First-principles data

Task: estimate the r2SCAN+rVV10 result for Y$_6$InAs$_2$Te$_3$ (space group C2/m).
Answer: interband ε$_2$ averaged over 800–2500 nm 14

Task: estimate the r2SCAN+rVV10 result for Pd2ZrSe3 (space group P21/m).
Answer: interband ε$_2$ averaged over 800–2500 nm 13

Q: What does r2SCAN give for BaPdGe2 (space group Pmmn)?
A: The interband ε$_2$ averaged over 800–2500 nm is 12.

Q: What does r2SCAN give for HfPd$_6$Zn (space group P4/mmm)?
A: The interband ε$_2$ averaged over 800–2500 nm is 27.